Simulation summary

- Lu4Pt3GeO14 [R-3m], no spin: r2SCAN+U computed VBM–CBM gap 2.1 eV
- Sc3AsSe3 [I4132]: r2SCAN+rVV10 computed VBM–CBM gap 0.2 eV
- NaInO2 [R-3m]: hybrid DFT (HSE06) computed VBM–CBM gap 3.6 eV [observed: band gap = 3.9 eV (powder)]
- titanite (CaTiSiO5) [C2/c]: hybrid DFT (HSE06) computed VBM–CBM gap 4.7 eV
- Ca4SnTe5 [I4/mmm]: hybrid DFT (HSE06) computed VBM–CBM gap 1.0 eV
- Zn4P2Te [Fd-3m]: r2SCAN+rVV10 computed VBM–CBM gap 0.0 eV
- HgCdO2 [R-3m]: DD-r2SCANH with spin-orbit coupling computed VBM–CBM gap 2.6 eV
- Sr2PdO3 [Immm]: hybrid DFT (HSE06) computed VBM–CBM gap 2.0 eV